YNbO4 (P2/c) / DFT-PBEsol / cell length a 5.090 angstrom / lattice parameter b 5.395 angstrom / unit cell dimension c 5.281 angstrom / density 5.662 g/cm3 / mean nearest-neighbor separation 1.967 angstrom / conventional unit cell angle β 96.10 degrees; vs observed: YNbO4 (C2/c): density = 5.52 g/cm³
Ni2TiO5 (C2/c) / PBE+U / cell length a 9.807 angstrom / lattice parameter b 5.022 angstrom / unit cell dimension c 7.216 angstrom / conventional unit cell angle β 111.6 degrees